Computed values

Task: estimate the LDA result for rhombohedral CoRh (#166) (remark: doubtful).
Answer: cell volume per atom 11.8 Å³ per atom

Q: What does GGA-PBE give for tetragonal O6PbSrTi2 (#123) (+2.4% biaxial strain in (001), no Poisson relaxation)?
A: The average in-plane stress (tensile positive) is 8.422 GPa.

Task: estimate the r²SCAN result for tetragonal HgPb4Pd (#97).
Answer: cell volume per atom 26.4 Å³ per atom

Task: estimate the GGA-PBEsol result for orthorhombic ClLiO3 (#62) (remark: doubtful).
Answer: reciprocal of the direction-averaged inverse hole effective mass 2.350 m₀